First-principles data

## Pb3CaBa2O9 (P-3m1, No. 164)
DFT (PBEsol) results
N(E) within ~0.4 eV of EF: 0.387 states/eV per atom

## MnFe2CoNi8 (P4mm)
DFT-LDA results
N(E) within ~0.4 eV of EF: 0.990 states/eV per atom
DOS spin polarization near EF: -27.61 %
max. atomic spin moment ms: 3.053 μ_B

## VTiO4 (Pc, No. 7), +3% biaxial strain in the (010) plane
PW91 results
N(E) within ~0.4 eV of EF: 0.320 states/eV per atom
max. atomic spin moment ms: 0.953 μ_B

## SnTe2 (Fd-3m), +1.5% biaxial strain in the (001) plane
PBE+D3(BJ) results
N(E) within ~0.4 eV of EF: 0.650 states/eV per atom
mean in-plane stress σ∥ (positive = tensile): 0.391 GPa

## TaTi3Si8 (Cm, No. 8), +3.6% uniaxial strain along [010], other dimensions held
AM05 results
N(E) within ~0.4 eV of EF: 0.349 states/eV per atom

## WMoN2 (P-6m2, No. 187), P-6m2 order with 8% unlike pairs
LAK results
N(E) within ~0.4 eV of EF: 0.551 states/eV per atom

## Al2Co6NbHfTa2 (P3m1, No. 156)
DFT (PBEsol) results
N(E) within ~0.4 eV of EF: 1.196 states/eV per atom

## MoRe3O12 (P4/mmm, No. 123)
RPBE results
remark: doubtful
N(E) within ~0.4 eV of EF: 0.206 states/eV per atom

## In2B4N3P3 (Cm, No. 8)
r2SCAN meta-GGA results
N(E) within ~0.4 eV of EF: 0.161 states/eV per atom

## NbHfO4 (P21, No. 4)
r2SCAN meta-GGA results
remark: doubtful
N(E) within ~0.4 eV of EF: 0.398 states/eV per atom

## SnSi5C2Ge4 (Cm, No. 8)
DFT (PBEsol) results
N(E) within ~0.4 eV of EF: 0.066 states/eV per atom

## Mo4TiZrN6 (P-3m1, No. 164)
DFT (PBE) results
N(E) within ~0.4 eV of EF: 0.388 states/eV per atom